Calculated properties

When ThCN (space group No. 12) (-1% biaxial strain parallel to (100)) is calculated with r2SCAN meta-GGA, the energy relative to the unstrained cell is 0.894 meV/atom and the mean in-plane stress, positive in tension is -1.036 GPa.

We ran PET-OMat-S (machine-learned potential) on GaAlNP (space group No. 156) (+1.5% [11-20]/[1-100] shear strain) and found that its energy relative to the unstrained cell is 0.724 meV/atom and its shear stress is 0.978 GPa.

We ran MACE-MPA-0 (machine-learned potential) on HfNbP<sub>2</sub> (space group No. 187) (under uniaxial strain of +1.5% in the [1-100] direction, other dimensions fixed) and found that its energy relative to the unstrained cell is 1.840 meV/atom and its uniaxial stress, positive in tension is 2.329 GPa.

When VTiCN (space group No. 160) (+1.2% axial strain in the [0001] direction) is calculated with GFN1-xTB (tight binding), the energy relative to the unstrained cell is 0.940 meV/atom and the uniaxial stress, positive in tension is 3.153 GPa.

When NiAg (space group No. 166) (+0.5% axial strain in the [0001] direction) is calculated with EAM (force field), the energy relative to the unstrained cell is 0.160 meV/atom and the uniaxial stress, positive in tension is 0.715 GPa.

When ordered Si<sub>0.5</sub>Ge<sub>0.5</sub> (space group No. 8) (biaxially strained by +1.6% in the (010) plane, cell otherwise fixed) is calculated with r2SCAN meta-GGA, the energy relative to the unstrained cell is 7.135 meV/atom and the mean in-plane stress, positive in tension is 3.254 GPa.

We ran MACE-MPA-0 (machine-learned potential) on Na<sub>2</sub>H<sub>2</sub>OTe (space group No. 6) (-2% axial strain in the [010] direction) and found that its energy relative to the unstrained cell is 0.875 meV/atom and its uniaxial stress, positive in tension is -0.762 GPa.

When ScGaAl<sub>2</sub>P<sub>4</sub> (space group No. 123) (+1% biaxial strain parallel to (001)) is calculated with r2SCAN meta-GGA (remark: doubtful), the energy relative to the unstrained cell is 2.008 meV/atom.

We ran DFT (PBEsol) on IrRh<sub>2</sub>Al<sub>3</sub> (space group No. 12) (-3.6% biaxial strain parallel to (001)) (remark: doubtful) and found that its energy relative to the unstrained cell is 52.77 meV/atom.

When hexagonal diamond elemental silicon (+1% axial strain in the [1-100] direction) is calculated with DFT (PBEsol), the energy relative to the unstrained cell is 1.001 meV/atom and the uniaxial stress, positive in tension is 1.651 GPa.

We ran GFN1-xTB (tight binding) on InGa3O6 (space group Cm) (+2% biaxial strain in the (010) plane, other dimensions held) and found that its energy relative to the unstrained cell is 7.410 meV/atom and its mean in-plane stress, positive in tension is 4.775 GPa.

We ran MACE-MPA-0 (machine-learned potential) on ordered W<sub>0.8</sub>Mo<sub>0.2</sub>N (space group No. 187) (-1% axial strain in the [0001] direction) and found that its energy relative to the unstrained cell is 2.609 meV/atom and its uniaxial stress, positive in tension is -8.464 GPa.

When NbBr<sub>4</sub> (niobium(IV) bromide) (space group No. 12) (+4.5% biaxial strain parallel to (100)) is calculated with r2SCAN+D3(BJ), the energy relative to the unstrained cell is 14.33 meV/atom and the mean in-plane stress, positive in tension is 1.697 GPa.

When ordered LiTa<sub>0.5</sub>Nb<sub>0.5</sub>S<sub>3</sub> (space group No. 148) (-1.5% axial strain in the [0001] direction) is calculated with SevenNet-0 (machine-learned potential), the energy relative to the unstrained cell is 1.249 meV/atom and the uniaxial stress, positive in tension is -1.368 GPa.

We ran WC on CdTe (cadmium(II) telluride) (+3.6% axial strain in the [001] direction) (remark: doubtful: it includes the strain energy of another functional's geometry) and found that its energy relative to the unstrained cell is 2.547 meV/atom.

When ordered TiPtGe<sub>0.6</sub>Si<sub>0.4</sub> (space group No. 160) (+1.2% biaxial strain parallel to (0001)) is calculated with SevenNet-0 (machine-learned potential), the energy relative to the unstrained cell is 1.858 meV/atom and the mean in-plane stress, positive in tension is 1.425 GPa.

We ran DFT (PBE) on a two-dimensional (2D) nanosheet of ordered ZrSSe<sub>0.5</sub>Te<sub>0.5</sub> (under an in-plane biaxial strain of +6%) and found that its energy relative to the unstrained cell is 61.68 meV/atom and its mean in-plane stress, positive in tension is 3.619 N/m.

When PdNi<sub>2</sub> (space group No. 71) (+1% biaxial strain parallel to (010)) is calculated with SevenNet-l3i5 (machine-learned potential), the energy relative to the unstrained cell is 0.841 meV/atom and the mean in-plane stress, positive in tension is 1.029 GPa.

When a two-dimensional (2D) nanosheet of ordered In<sub>0.5</sub>Ga<sub>0.5</sub>S<sub>0.5</sub>Se<sub>0.5</sub> (under an in-plane biaxial strain of -0.75%) is calculated with DFT (PBE), the energy relative to the unstrained cell is 1.113 meV/atom and the mean in-plane stress, positive in tension is -0.598 N/m.

When ordered Mg<sub>0.375</sub>Zn<sub>0.625</sub>S<sub>0.875</sub>Se<sub>0.125</sub> (space group No. 156) (biaxially strained by +2% in the (11-20) plane, cell otherwise fixed) is calculated with DFT (PBEsol), the energy relative to the unstrained cell is 7.376 meV/atom and the mean in-plane stress, positive in tension is 2.903 GPa.

We ran r2SCAN meta-GGA on Y<sub>3</sub>ScCu<sub>4</sub> (space group No. 229) (+3% biaxial strain parallel to (001)) (remark: doubtful) and found that its energy relative to the unstrained cell is 13.22 meV/atom.

When FePtNi (space group P3m1) (-2% biaxial strain in the (0001) plane) is calculated with PET-OMat-S (machine-learned potential), the energy relative to the unstrained cell is 14.36 meV/atom and the mean in-plane stress, positive in tension is -9.159 GPa.

We ran GFN1-xTB (tight binding) on InN (indium mononitride) (+1% biaxial strain parallel to (10-10)) and found that its energy relative to the unstrained cell is 1.362 meV/atom and its mean in-plane stress, positive in tension is 1.248 GPa.

When ZrMo<sub>2</sub> Laves phase (biaxially strained by +1.6% in the (001) plane, cell otherwise fixed) is calculated with PET-OMat-S (machine-learned potential), the energy relative to the unstrained cell is 11.32 meV/atom and the mean in-plane stress, positive in tension is 6.007 GPa.

When MnFe<sub>2</sub>Pt<sub>2</sub>Co<sub>7</sub> (space group No. 25) (+4.5% [100]/[010] shear strain) is calculated with MACE-MPA-0 (machine-learned potential), the energy relative to the unstrained cell is 8.734 meV/atom and the shear stress is 5.092 GPa.

We ran PET-MAD-S 1.6 (machine-learned potential) on antiperovskite Sc3InN (space group Pm-3m) (-4.5% biaxial strain in the (001) plane) and found that its energy relative to the unstrained cell is 52.07 meV/atom and its mean in-plane stress, positive in tension is -11.99 GPa.

We ran SevenNet-0 (machine-learned potential) on Li3Ag3Sn2 (space group Pmm2) (-3% biaxial strain in the (001) plane) and found that its energy relative to the unstrained cell is 6.123 meV/atom and its mean in-plane stress, positive in tension is -1.827 GPa.

When TiTa<sub>2</sub>IrCo<sub>8</sub> (space group No. 8) (+1% biaxial strain parallel to (001)) is calculated with PET-OMat-S (machine-learned potential), the energy relative to the unstrained cell is 3.417 meV/atom and the mean in-plane stress, positive in tension is 4.367 GPa.

When NbVN<sub>2</sub> (space group No. 174) (-3% biaxial strain parallel to (0001)) is calculated with PET-OMat-S (machine-learned potential), the energy relative to the unstrained cell is 42.66 meV/atom and the mean in-plane stress, positive in tension is -24.40 GPa.

When Ni (nickel) (+0.75% [110]/[001] shear strain) is calculated with ADP (force field), the energy relative to the unstrained cell is 0.248 meV/atom and the shear stress is 0.972 GPa.

When K<sub>2</sub>CaC<sub>2</sub>O<sub>6</sub> (space group No. 166) (-1.5% biaxial strain parallel to (0001)) is calculated with SCAN, the energy relative to the unstrained cell is 2.940 meV/atom and the mean in-plane stress, positive in tension is -2.159 GPa.

When karrooite (MgTi2O5) (space group Cmcm) (+1% biaxial strain in the (100) plane) is calculated with rigid-ion Morse (force field), the energy relative to the unstrained cell is 1.478 meV/atom and the mean in-plane stress, positive in tension is 2.023 GPa.